Simulation summary

r2SCAN gives ordered Mg0.5Hg0.5Se (Pmn2_1) a formation energy per atom of -0.85 eV/atom.